PBE run on NbSSe (P3̄m1) finished: DOS within ~0.2 eV of E_F = 0.890 states/eV per atom
PBE run on HfTaC₂ (R3̄m), -1.5% biaxial strain in the (0001) plane, other dimensions held finished: DOS within ~0.2 eV of E_F = 0.221 states/eV per atom, strain energy = 11.79 meV per atom, half-trace of the in-plane stress tensor (compression negative) = -10.93 GPa
revTPSS run on PbSiC2 (Pmm2), at 2 GPa finished: DOS within ~0.2 eV of E_F = 0.306 states/eV per atom, average Fermi velocity = 8.311 10⁵ m/s
PBE run on FeNiP (Pm), -1% biaxial strain in the (010) plane (remark: doubtful) finished: DOS within ~0.2 eV of E_F = 0.399 states/eV per atom, electron spin polarization in an energy window around E_F = -51.83 %